Calculated properties

Task: estimate the r2SCAN meta-GGA result for a (10-13) grain boundary in Ru with S for its tight atom.
Answer: segregation energy per defect -0.95 eV and excess volume 0.640 Å

Task: estimate the r²SCAN (VASP, on a learned potential's structure, cutoff ev: 450, mesh ang: 32, semicore: True) result for a Σ13(510) grain boundary in molybdenum with one carbon atom occupying interstice 1 and another replacing the host atom at the compressed site.
Answer: segregation energy per defect -1.51 eV and boundary energy 0.0600 J/m²

Task: estimate the BEEF-vdW (VASP, cutoff ev: 600, free layers: 3, k points: 12, layers: 6, spin orbit: False) result for O adsorbed on monolayer Al on Os/Ir(111).
Answer: O adsorption energy at 1/4 ML -4.64 eV and upright O vibration at 1/4 ML 466 cm⁻¹

Q: What does r2SCAN meta-GGA give for a 2-fold supercell of the Σ11(113) copper grain boundary with one atom removed from the small-volume site?
A: The segregation energy per defect is -0.0341 eV, the boundary energy is 1.219 J/m², the excess volume is 0.579 Å and the specific resistance is 0.216 fΩ m².

Q: What does the mean of r²SCAN and BEEF-vdW give for oxygen chemisorbed on a one-atom-thick osmium overlayer on the (111) face of platinum at +8.95 percent strain?
A: The O adsorption energy at 1/4 ML is -3.41 eV, the O adsorption energy from 1/4 to 1/2 ML is -3.89 eV, the O adsorption energy from 1/2 to 1 ML is -1.36 eV, the upright O vibration at 1/4 ML is 361 cm⁻¹ and the energy of swapping the top two layers under oxygen is 0.26 eV/atom.

Q: What does r2SCAN meta-GGA give for a Σ27(115) grain boundary in Cu with substitutional S at the loose site (2-fold supercell)?
A: The segregation energy per defect is -0.64 eV, the boundary energy is 0.5 J/m² and the excess volume is 0.811 Å.

Q: What does r2SCAN meta-GGA give for the Se-on-Si defect in atomic layer 4 (site 1, next to 4 Si atoms) of the Si/amorphous Ti0.50Si0.50 junction, wide sample 1?
A: The volume added by the dopant is -1.19 Å³, the energy left once the dopant is taken out is 0.025 eV and the volume change left once the dopant is taken out, in size is 2.4 Å³.

Q: What does the mean of r²SCAN and BEEF-vdW give for oxygen chemisorbed on a one-atom-thick nickel overlayer on the (111) face of platinum at -2.5 percent strain?
A: The O adsorption energy at 1/4 ML is -2.78 eV, the upright O vibration at 1/4 ML is 418 cm⁻¹ and the energy of swapping the top two layers under oxygen is 0.54 eV/atom.

Task: estimate the r²SCAN (VASP, relaxed, k points: 4) result for the P dopant occupying the Ge position surrounded by 6 Ti and 2 Si within amorphous Ti0.50(Si,Ge)0.50 in contact with Si0.5Ge0.5 (site 11 of sample 10).
Answer: segregation energy from the bulk -1.39 eV, shift of the electron barrier -0.026 eV and volume added by the dopant -5.75 Å³

Q: What does HSE06 (VASP, unrelaxed, k points: 2) give for the As-on-Si substitution with 1 Ti and 3 Si neighbours in the film of the a-Ti0.50Si0.50-on-Si contact (site 1, sample 4)?
A: The segregation energy from the bulk is -0.79 eV and the shift of the electron barrier is -0.150 eV.

Task: estimate the r²SCAN (VASP, free layers: 2, k points: 12, layers: 4, spin orbit: False) result for oxygen on a monolayer of Ir on Os on Ir(111).
Answer: O adsorption energy at 1/4 ML -1.54 eV and upright O vibration at 1/4 ML 499 cm⁻¹

Task: estimate the the mean of r²SCAN and BEEF-vdW result for O2 on a monolayer of Pt on Ru(0001), bare.
Answer: O2 dissociation barrier 0.90 eV, O2 dissociative adsorption energy -0.51 eV and work function before O2 arrives 5.60 eV

Q: What does HSE06 (VASP, on a learned potential's structure) give for the Si diffusion step in model A of non-crystalline SiO2 (O-Si⁴⁺-O route around site 12, Si-O-Si bridges at 123° and 154°)?
A: The energy change in the hop is 1.43 eV.

Q: What does r²SCAN (CP2K, on a learned potential's structure, mesh ang: 28, transmission mesh ang: 130) give for a (10-12) grain boundary in Ru with C at interstitial site 1 and a vacancy at the expanded site?
A: The specific resistance is 1.076 fΩ m².

Task: estimate the BEEF-vdW (VASP) result for O2 on O-precovered Mo(110) (θO = 3/8 ML, O away from the pair).
Answer: O2 dissociation barrier 0.00 eV, O2 dissociative adsorption energy -6.61 eV and work function before O2 arrives 5.37 eV

Task: estimate the BEEF-vdW (VASP) result for oxygen adsorbed on a single atomic layer of ruthenium over platinum on palladium (111) subjected to +0.8% strain.
Answer: O adsorption energy at 1/4 ML -2.98 eV

Q: What does r2SCAN meta-GGA give for a Σ11(113) copper grain boundary containing an interstitial oxygen impurity at site 1?
A: The excess volume is 0.601 Å and the specific resistance is 1.496 fΩ m².

Task: estimate the r²SCAN (VASP, on a learned potential's structure, cutoff ev: 450, mesh ang: 32, relaxed ang: 5, semicore: True) result for a Σ13(134) molybdenum grain boundary containing a monovacancy at the compressed site, C substituted at the spacious site and one O atom in interstitial void 3.
Answer: segregation energy per defect -1.54 eV and boundary energy 0.97 J/m²

Q: What does the mean of r²SCAN and BEEF-vdW give for oxygen on the (0001) face of zinc?
A: The O adsorption energy at 1/4 ML is -1.78 eV, the O adsorption energy from 1/4 to 1/2 ML is -1.34 eV, the O adsorption energy from 1/2 to 1 ML is 1.30 eV, the change in work function at 1/4 ML is 1.45 eV, the upright O vibration at 1/4 ML is 417 cm⁻¹ and the energy of swapping the top two layers under oxygen is 0.00 eV/atom.

Q: What does HSE06 (VASP, on a learned potential's structure, mesh: 2) give for Li hopping along O-Si⁴⁺-O at a Si(001)/SiO2 interface, model B (around 12: Si-O-Si 138° and 133°) at -1.5% strain?
A: The formation energy relative to the atom in crystalline Si is -0.31 eV.

Task: estimate the r²SCAN (VASP, free layers: 2, k points: 12, layers: 4) result for oxygen adsorbed on Pd(111) strained by +5%.
Answer: O adsorption energy at 1/4 ML -1.72 eV

Q: What does CCSD(T) at the basis limit give for the insertion As(NH2) + H3Si–SiH3 → H3Si–As(NH2)–SiH3?
A: The insertion barrier is 10.66 kJ/mol, the reaction energy is -200.01 kJ/mol and the singlet-triplet gap of the attacker is -19.38 kJ/mol.

Q: What does the mean of r²SCAN and BEEF-vdW give for oxygen on a monolayer of Ti on Zr on Ti(0001) (remark: a layer is far from its own lattice)?
A: The O adsorption energy at 1/4 ML is -6.36 eV, the change in work function at 1/4 ML is -0.10 eV and the energy of swapping the top two layers under oxygen is 0.19 eV/atom.

Q: What does a tunnelling model on r²SCAN (VASP, relaxed) give for interstitial B in the amorphous film of an a-Ti0.50(Si,Ge)0.50/Si0.5Ge0.5 contact (site 3, 3 Ti, 4 Ge and 1 Si neighbors, sample 16)?
A: The log10 of the contact resistivity in Ω cm² is -9.23.

Task: estimate the r²SCAN (VASP, on a learned potential's structure, cutoff ev: 450, mesh ang: 32) result for a Σ5(210) grain boundary in Ir with Si in hole 1 and B in hole 2, in a 2-fold cell.
Answer: segregation energy per defect -1.31 eV

Q: What does CCSD(T) at the basis limit give for CO leaving F2(H3SiO)Si-OCF?
A: The barrier is 0.540 eV and the reaction energy is -2.490 eV.

Q: What does r²SCAN (VASP, free layers: 2, layers: 4) give for oxygen adsorbed on Re(0001) strained by -2%?
A: The O adsorption energy at 1/4 ML is -3.55 eV and the O adsorption energy from 1/4 to 1/2 ML is -3.44 eV.

Q: What does HSE06 (CP2K, on relaxed structures, auxiliary basis: admm-tz2p) give for oxygen diffusing via Si⁰–Si³⁺–O at the +1.0%-strained SiO2/Si(110) interface (model H, entry 52: Si–Si bond length 2.31 Å, Si–O–Si bond angle 146°)?
A: The formation energy relative to the atom in crystalline Si is -1.26 eV.

Task: estimate the r²SCAN (VASP, on a learned potential's structure, cutoff ev: 450, mesh ang: 32, semicore: True) result for the O-doped Ru (10-11) GB (interstitial site 1).
Answer: segregation energy per defect -1.25 eV

Task: estimate the r2SCAN meta-GGA result for B for Si in plane 4 (site 1, with 4 Si as neighbours) at a contact of amorphous Ti0.50Si0.50 on Si, sample 1.
Answer: volume added by the dopant -12.5 Å³, energy left once the dopant is taken out 0.00048 eV and volume change left once the dopant is taken out, in size 0.0080 Å³

Q: What does r2SCAN meta-GGA give for substitutional P on Si site 1 of plane 4, with 4 Si nearest neighbors, in sample 14 of an amorphous Ti0.50Si0.50 contact to Si?
A: The volume added by the dopant is -0.428 Å³, the energy left once the dopant is taken out is -9e-05 eV and the volume change left once the dopant is taken out, in size is 0.15 Å³.

Task: estimate the MP2 (PySCF) result for the insertion SiCl2 + H3Si–SiH3 → H3Si–SiCl2–SiH3.
Answer: singlet-triplet gap of the attacker 213.40 kJ/mol